Simulation summary

r2SCAN+rVV10 run on RbAgReBr6 (P-31c) finished: avg. Bader charge (Rb) = 0.86 e, avg. Bader charge (Ag) = 0.54 e, avg. Bader charge (Re) = 1.51 e, avg. Bader charge (Br) = -0.48 e
r²SCAN run on La2Fe4Sb5 (Cm) finished: avg. Bader charge (La) = 1.51 e, avg. Bader charge (Fe) = 0.15 e, avg. Bader charge (Sb) = -0.73 e